Simulation summary

## SrCdZnAs2 (P3m1), under biaxial strain of +1% in the (0001) plane
PBEsol results
strain normal to the (0001) plane: -0.736 %